Simulation summary

## ordered CuSe$_{0.25}$S$_{0.75}$ (space group Pmn2$_{1}$)
r2SCAN results
resistivity times mean free path along worst axis: 13.2 ×10⁻¹⁶ Ω m²

## Zr2Pd2P3 (space group C2/m)
r2SCAN results
theoretical band gap: 0.00 eV

## CaFeNb2N4 (space group Cmcm)
r2SCAN results
electrons per atom (filled shells, Fe 3d): 6.4
band centre from the Fermi level (filled shells, Fe 3d): -3.32 eV
electrons per atom (filled shells, Nb 4d): 3.3
band centre from the Fermi level (filled shells, Nb 4d): -4.45 eV
electrons per atom (filled shells, N 2p): 4.2
band centre from the Fermi level (filled shells, N 2p): -4.87 eV

## francium gold iodide Fr$_{4}$AuI$_{3}$ (space group Cmmm)
r2SCAN+rVV10 results
electrons per atom (filled shells, Au 5d): 10
band centre from the valence band top (filled shells, Au 5d): -1.06 eV
electrons per atom (filled shells, I 5p): 5.7
band centre from the valence band top (filled shells, I 5p): -0.90 eV

## YOsPO (space group P4/nmm)
r2SCAN results
volume: 15.7 Å³ per atom

## chromium antimony triselenide (space group Pnma)
r2SCAN+rVV10 results
elastic constant (C11): 56.0 GPa
elastic constant (C12): 31.9 GPa
elastic constant (C13): 26.4 GPa
elastic constant (C22): 110 GPa
elastic constant (C23): 22.5 GPa
elastic constant (C33): 60.0 GPa

## CsRbMgI4 (space group P21/m)
r2SCAN+rVV10 results
volume: 45.5 Å³ per atom

## palladium tin phosphide Pd$_{6}$Sn$_{2}$P (space group P-62m)
r2SCAN results
theoretical band gap with spin-orbit coupling: 0.00 eV

## half-Heusler LiCdAs (space group F-43m)
r2SCAN shifted to the HSE06 gap results
direct absorption at 589 nm: 12 per μm
efficiency of an ideal solar cell 0.5 μm thick by direct absorption: 21.7 %

## intermetallic MgNiCuZn (space group F-43m)
r2SCAN results
interband ε2 (3 eV): 11
interband ε2 (5 eV): 5.9

## intermetallic BaZnAl (space group Cmcm)
r2SCAN+rVV10 results
mean Bader basin volume (Ba): 39.4 Å³
mean Bader basin volume (Zn): 36.6 Å³
mean Bader basin volume (Al): 16.1 Å³

## K2BP2O8 (space group I-42d)
r2SCAN results
nearest neighbours (B–O): 1.46 Å
nearest neighbours (P–O): 1.51 Å
nearest neighbours (K–O): 2.77 Å